With DFT-PBEsol, we obtain for Ru₈Cr (I4/mmm) a lowest optical phonon at the zone centre (negative if imaginary) of 135.0 cm⁻¹.